Cs2MgMnCl6 in Fm-3m / hybrid DFT (HSE06) / sizes of the largest moments within atomic spheres (Mn) 4.51 μB
LiCaCrF6 in P312, trigonal / hybrid DFT (HSE06) / sizes of the largest moments within atomic spheres (Cr) 2.43 μB
Ni2CoNpO8 in Cmmm, orthorhombic / hybrid DFT (HSE06) / sizes of the largest moments within atomic spheres (Ni) 1.78 μB / sizes of the largest moments within atomic spheres (O) 0.74 μB / sizes of the largest moments within atomic spheres (Co) 0.21 μB
Mn2CrO4 in C2/c, monoclinic / hybrid DFT (HSE06) / sizes of the largest moments within atomic spheres (Mn) 4.03 μB / sizes of the largest moments within atomic spheres (Cr) 2.46 μB
Cs3SrNp2O9 in P-3m1, trigonal / hybrid DFT (HSE06) / sizes of the largest moments within atomic spheres (Np) 1.00 μB
TbMn2O5 in Pbam, orthorhombic / hybrid DFT (HSE06) (remark: 4f moments left out) / sizes of the largest moments within atomic spheres (Mn) 3.27 μB [experimental value: TbMn2O5 (phase not stated): ordered moment 3.94 μB (for Mn, 1.5 K, Mn3+ site, helical order, neutron diffraction)]
MgGe4V2O12 in P1, triclinic / hybrid DFT (HSE06) / sizes of the largest moments within atomic spheres (V) 1.51 μB
Ba2LaUO6 in I4/m, tetragonal / hybrid DFT (HSE06) / sizes of the largest moments within atomic spheres (U) 0.88 μB
Rb3HgNi2F9 in P-3m1, trigonal / hybrid DFT (HSE06) / sizes of the largest moments within atomic spheres (Ni) 1.75 μB
CeMnO4 in I-4m2, tetragonal / hybrid DFT (HSE06) / sizes of the largest moments within atomic spheres (Mn) 2.76 μB / sizes of the largest moments within atomic spheres (O) 0.10 μB
GaCrNbO6 in P42nm, tetragonal / hybrid DFT (HSE06) / sizes of the largest moments within atomic spheres (Cr) 1.73 μB
Ca2CoPdO5 in Cmc21, orthorhombic / hybrid DFT (HSE06) / sizes of the largest moments within atomic spheres (Co) 2.43 μB
LiMoSiO4 in Cmcm / hybrid DFT (HSE06) / sizes of the largest moments within atomic spheres (Mo) 1.69 μB
Cs2CuNi3F12 in R-3m, rhombohedral / hybrid DFT (HSE06) / sizes of the largest moments within atomic spheres (Ni) 1.51 μB / sizes of the largest moments within atomic spheres (Cu) 1.26 μB
NiICl in C2/m, monoclinic / hybrid DFT (HSE06) / sizes of the largest moments within atomic spheres (Ni) 1.61 μB / sizes of the largest moments within atomic spheres (I) 0.16 μB / sizes of the largest moments within atomic spheres (Cl) 0.12 μB
TlPb2IrO8 in Cmmm / hybrid DFT (HSE06) / sizes of the largest moments within atomic spheres (Ir) 0.89 μB / sizes of the largest moments within atomic spheres (O) 0.11 μB
AgMoBr6 in R-3, rhombohedral / hybrid DFT (HSE06) (remark: In HSE06's run a moment on Mo fell from 1.90 to 1.03 μB. In many like cases that we examined, a state that kept its moment lay lower in HSE06, so this gap may be a higher state's, and far off) / sizes of the largest moments within atomic spheres (Mo) 1.03 μB
NaCoMnCl6 in C2/c, monoclinic / hybrid DFT (HSE06) / sizes of the largest moments within atomic spheres (Mn) 3.77 μB / sizes of the largest moments within atomic spheres (Co) 2.67 μB
YMoO4 in C2/c, monoclinic / hybrid DFT (HSE06) / sizes of the largest moments within atomic spheres (Mo) 0.47 μB
NaMn2MoF8 in Cmmm, orthorhombic / hybrid DFT (HSE06) / sizes of the largest moments within atomic spheres (Mn) 4.24 μB / sizes of the largest moments within atomic spheres (Mo) 1.74 μB
Fr3CoF6 in P-1, triclinic / hybrid DFT (HSE06) / sizes of the largest moments within atomic spheres (Co) 3.21 μB / sizes of the largest moments within atomic spheres (F) 0.12 μB
Zn2FeIrO6 in P21/c / hybrid DFT (HSE06) / sizes of the largest moments within atomic spheres (Fe) 3.97 μB / sizes of the largest moments within atomic spheres (Ir) 0.82 μB / sizes of the largest moments within atomic spheres (O) 0.10 μB
CaMg30VO32 in P4/mmm, tetragonal / hybrid DFT (HSE06) / sizes of the largest moments within atomic spheres (V) 2.23 μB
Sr2N2Cl in C2/c, monoclinic / hybrid DFT (HSE06) / sizes of the largest moments within atomic spheres (N) 0.14 μB
InV(PO4)2 in C2/m / hybrid DFT (HSE06) / sizes of the largest moments within atomic spheres (V) 1.53 μB
MgCoSi2O6 in C2/c, monoclinic / hybrid DFT (HSE06) / sizes of the largest moments within atomic spheres (Co) 2.63 μB
Bi2FeO(SeO3)2Cl3 in P21/m, monoclinic / hybrid DFT (HSE06) / sizes of the largest moments within atomic spheres (Fe) 4.02 μB
LiGaCr4O8 in F-43m / hybrid DFT (HSE06) / sizes of the largest moments within atomic spheres (Cr) 2.42 μB
LiAgNiF4 in Imma / hybrid DFT (HSE06) / sizes of the largest moments within atomic spheres (Ni) 1.76 μB
La2CuZnO6 in R-3, rhombohedral / hybrid DFT (HSE06) / sizes of the largest moments within atomic spheres (Cu) 0.81 μB
BaPaMoO6 in P-31c, trigonal / hybrid DFT (HSE06) / sizes of the largest moments within atomic spheres (Mo) 0.53 μB
Ba3MnMo2O9 in C2, monoclinic / hybrid DFT (HSE06) / sizes of the largest moments within atomic spheres (Mn) 4.18 μB / sizes of the largest moments within atomic spheres (Mo) 0.44 μB